D03 TaW3(100) surface, top layer a half layer of TaW, then 2 W / r²SCAN / surface energy 4.18 J/m2
wurtzite aluminium nitride (No. 186), B–Ge defect pair (BAl–GeAl) / HSE / transition level above valence band (+1/-1) 4.47 eV / transition level below conduction band (+1/-1) 1.13 eV